Calculated properties

ZnAg₂SiTe₄ (I-4), zinc-on-silicon antisite (ZnSi), at the chemical potential limit most favorable to the defect; r²SCAN+rVV10 with HSE06 band edges; formation energy (EF = Eg/2): 0.53 eV
Sr₃Te₂S (I4/mmm), strontium-site lithium (LiSr), Wyckoff 2a (0, 0, 0), at the chemical potential limit that most favors the defect; r²SCAN+rVV10 with HSE06 band edges (remark: further charges may be stable); formation energy (EF = Eg/2): 0.22 eV
Ge₃Te₂Se (P-3m1), vacant tellurium site (VTe), at the chemical potential limit most favorable to the defect; r²SCAN+rVV10 with HSE06 band edges (remark: further charges may be stable); formation energy (EF = Eg/2): 2.60 eV
lanthanum oxytelluride (I4/mmm), oxygen-on-tellurium antisite (OTe), at the chemical potential limit most favorable to the defect; r²SCAN with HSE06 band edges; formation energy (EF = Eg/2): 1.82 eV
PbUO2(SeO3)2 (Pmc21), interstitial Pb, in the growth that favours it most; r²SCAN with HSE06 band edges (remark: further charges may be stable); formation energy (EF = Eg/2): 1.01 eV
zinc sulfide (P3m1), sulfur-site oxygen (OS), Wyckoff 1a (0, 0, 0.34), at the chemical potential limit that most favors the defect; r²SCAN with HSE06 band edges; formation energy (EF = Eg/2): 0.62 eV
aluminum thiophosphate (P-42c), aluminum-site beryllium (BeAl), at the chemical potential limit most favorable to the defect; r²SCAN+rVV10 with HSE06 band edges (remark: further charges may be stable); formation energy (EF = Eg/2): 0.29 eV
Mg3ZnO4 (P4/mmm), N on O's site, site 1d at 0.5 0.5 0.5, in the growth that favours it most; r²SCAN with HSE06 band edges; formation energy (EF = Eg/2): 2.05 eV
ScBiS₃ (P2₁/m), bismuth-on-sulfur antisite (BiS), 2e site at (0.73, 0.25, 0.97), most favorable growth conditions for the defect; r²SCAN+rVV10 with HSE06 band edges (remark: further charges may be stable); formation energy (EF = Eg/2): 0.93 eV
MoWS₄ (Amm2), sulfur self-interstitial (Sᵢ), at the chemical potential limit most favorable to the defect; r²SCAN+rVV10 with HSE06 band edges (remark: further charges may be stable); formation energy (EF = Eg/2): 2.92 eV
In2GeSe (I-42d), F on Se's site, in the growth that favours it most; r²SCAN+rVV10 with HSE06 band edges (remark: further charges may be stable); formation energy (EF = Eg/2): 1.06 eV
CdMg₃Te₄ (P-43m), vacant tellurium site (VTe), at the chemical potential limit most favorable to the defect; r²SCAN+rVV10 with HSE06 band edges; formation energy (EF = Eg/2): 2.46 eV
Ru3Al2Si3 (P-1), V on Ru's site, site 2i at 0.04 0.29 0.42, in the growth that favours it most; r²SCAN with HSE06 band edges (remark: further charges may be stable); formation energy (EF = Eg/2): 0.57 eV
gallium nitride, gallium self-interstitial (Gaᵢ), at the chemical potential limit most favorable to the defect; r²SCAN with HSE06 band edges (remark: further charges may be stable); formation energy (EF = Eg/2): 6.04 eV
SnPtTe (Pca2₁), tellurium-site arsenic (AsTe), at the chemical potential limit most favorable to the defect; r²SCAN with HSE06 band edges; formation energy (EF = Eg/2): 0.67 eV
AlSr₂BaO₄F (I4/mcm), fluorine-site sulfur (SF), at the chemical potential limit most favorable to the defect; r²SCAN with HSE06 band edges; formation energy (EF = Eg/2): 1.78 eV
Cu3Ga3SiSe8 (P-4), Sm on Cu's site, site 1a at 0 0 0, in the growth that favours it most; r²SCAN with HSE06 band edges (remark: further charges may be stable); formation energy (EF = Eg/2): 2.85 eV
Ag3AuSe2 (I4132), Ag on Au's site, in the growth that favours it most; r²SCAN with HSE06 band edges; formation energy (EF = Eg/2): 0.00 eV
CuGa2AsTe2 (I-4m2), V on Cu's site, in the growth that favours it most; r²SCAN+rVV10 with HSE06 band edges (remark: further charges may be stable); formation energy (EF = Eg/2): 1.48 eV
AlZn₂AgTe₄ (I-42m), zinc-site lithium (LiZn), at the chemical potential limit most favorable to the defect; r²SCAN+rVV10 with HSE06 band edges; formation energy (EF = Eg/2): -0.17 eV
scandium oxysulfide (P6₃/mmc), scandium-site nickel (NiSc), at the chemical potential limit most favorable to the defect; r²SCAN with HSE06 band edges; formation energy (EF = Eg/2): 1.73 eV
Cs2SO4 (Pnma), Na on Cs's site, site 4c at 0.01 0.25 0.2, in the growth that favours it most; r²SCAN with HSE06 band edges; formation energy (EF = Eg/2): 0.54 eV
In2Se3 (Imm2), O on Se's site, site 4d at 0 0.35 0.21, in the growth that favours it most; r²SCAN+rVV10 with HSE06 band edges; formation energy (EF = Eg/2): 1.05 eV
MgCaSe₂ (R-3m), calcium-site lithium (LiCa), at the chemical potential limit most favorable to the defect; r²SCAN with HSE06 band edges (remark: further charges may be stable); formation energy (EF = Eg/2): -0.61 eV